formula; space group; case; theory; remark; hole trapping cross-section at 300 K, direct multiphonon mechanism, trap charge -1 before capture [cm²]
InGaZnO4; P2/m; Li on Zn's site next to a vacancy of In, with its cations ordered, on the In site with 6 O neighbours at a mean 2.19 Å, net spin 2 μB at charge 0 and 1 μB at charge -1; DD-r2SCAN + one-dimensional multiphonon theory with HSE06 coupling; "the same atoms are lower as another defect; from an extrapolated curve; near or past the s-wave limit, so it only shows fast capture; such values missed their lab check badly, and real capture can be far faster"; 2.4e-14